Calculations on Mg5Pd2In5 in C2/m with r²SCAN yield a nearest-neighbour bond length d(Mg–Pd) of 2.72 Å, a nearest-neighbour bond length d(Pd–In) of 2.72 Å, an In–In nearest-neighbor distance of 2.87 Å and a nearest-neighbour bond length d(Mg–In) of 2.90 Å.

Calculations on C19H11NO2 in Pc with r²SCAN+rVV10 yield a ΔHf of -0.01 eV atom⁻¹.

With r²SCAN, we obtain for Sr2MgCu2 in P4/mbm an electric field gradient Vzz at Sr of -2.29 ×10²¹ V/m², a (Vxx − Vyy)/Vzz at the Sr site of 0.97, an absolute value of the nuclear quadrupole coupling constant of strontium of 16.9 MHz, a highest-frequency Sr NQR line of 2.59 MHz, an electric field gradient Vzz at Mg of 0.54 ×10²¹ V/m² and a (Vxx − Vyy)/Vzz at the Mg site of 0.00.

Calculations on Li4PaHf3S8 in R-3m with r²SCAN yield a protactinium 6d density of states at the Fermi energy per eV per protactinium atom of 0.29, a protactinium 5f density of states at the Fermi energy per eV per protactinium atom of 1.09, a hafnium 5d density of states at the Fermi energy per eV per hafnium atom of 0.79 and a sulfur 3p density of states at the Fermi energy per eV per sulfur atom of 0.072.

With r²SCAN+rVV10 shifted to the HSE06 gap, we obtain for Fr2CuCl5 in I4mm a RI (long-wavelength limit) of 2.30, an ε∞ of 5.31, a birefringence Δn at long wavelengths of 0.457, a Δn at 589 nm of 0.909, an E_onset (direct absorption, α = 1/μm) of 1.33 eV and a computed blueshift of the absorption onset from the bandgap of 0.26 eV.

With r²SCAN, we obtain for Ba2Mg3AuSn4 in P-4m2 an ε2^inter(3 eV) of 14 and an ε2^inter(5 eV) of 5.0.

Calculations on Ba12Rh5Ag in C2/m with r²SCAN+rVV10 yield a V/N of 42.6 Å³/atom.

Calculations on Zr3Ni6Zn2 in Im-3m with r²SCAN yield a reflectance at a wavelength of 450 nm of 61 %, a reflectance at a wavelength of 550 nm of 65 %, a reflectance at a wavelength of 633 nm of 66 % and a reflectance at a wavelength of 650 nm of 66 %.